CH$_3$CHCH$_2$N(CH$_3$)CH$_3$* → CH$_3$CHCH$_2$* + N(CH$_3$)$_2$* on the Al/Cu-terminated θ-CuAl$_2$(101) surface was studied in rev-vdW-DF2, where its d(C–N) at the transition state for the bond being cleaved equals 2.23 angstrom, its ν‡ (magnitude of the imaginary frequency, fixed slab) equals 298 cm-1, its net adsorbate charge at the transition state from Bader analysis equals -0.67 e and its E$_{ZPE}$(TS) − E$_{ZPE}$(IS) equals -0.14 eV.
the reaction HCOOH* → COOH* + H* on Ru(0001) precovered with 2.9 CH2CHCH2 per nm² (1.02 nm² cell) was studied in harmonic transition-state theory on rev-vdW-DF2 (remark: this method missed its lab check on clean surfaces' barriers), where its log10 k$_f$(200 °C) in s⁻¹ equals 10.2, its log10 k$_f$(300 °C) in s⁻¹ equals 10.6, its log10 k$_f$(400 °C) in s⁻¹ equals 10.9 and its log10 of the site-normalized backward rate constant in s⁻¹ at unit coverages, 300 °C equals 3.3.